* Sc3SiN [Pm-3m]: r²SCAN bulk modulus 125 GPa
* Sr₂BN₂Br [R3̄m, no. 166]: r²SCAN bulk modulus 49 GPa
* LiInH4 [I-4]: r²SCAN bulk modulus 4 GPa
* NbIr [P4/mmm]: GGA-PBE bulk modulus 260 GPa; vs measured: bulk modulus 301 GPa (CuAu type)
* Rh₅Y [P6/mmm, no. 191]: GGA-PBE bulk modulus 182 GPa
* CsCl-type ZnZr: r²SCAN bulk modulus 115 GPa
* AgTlSe [Pnma, no. 62]: r2SCAN+rVV10 bulk modulus 52 GPa
* NiBa₂F₆ [I4/mmm, no. 139]: r²SCAN bulk modulus 69 GPa
* ThScSi [P4/nmm]: r²SCAN bulk modulus 84 GPa
* Rh₂MnZr [Fm3̄m, no. 225]: r²SCAN bulk modulus 178 GPa
* LiF [Fm3̄m, no. 225]: r2SCAN+rVV10 bulk modulus 80 GPa; vs measured: bulk modulus 67.1 GPa (rocksalt, 293 K)
* ReTaTe [F4̄3m, no. 216]: r²SCAN bulk modulus 190 GPa